Simulation summary

compound	symmetry	functional	remark	result
PtPN	No. 198	optB86b-vdW	doubtful: it includes the strain energy of another functional's geometry	energy of mixing ΔE_mix (reference states: PtN2 and PtP2, both in space group Pa-3) -122.3 meV per atom
Pt2P3N	No. 4	hybrid DFT (HSE06)	doubtful	energy of mixing ΔE_mix (reference states: PtN2 and PtP2, both in space group Pa-3) 92.97 meV per atom; hole conductivity effective mass (directional harmonic mean) 0.248 m₀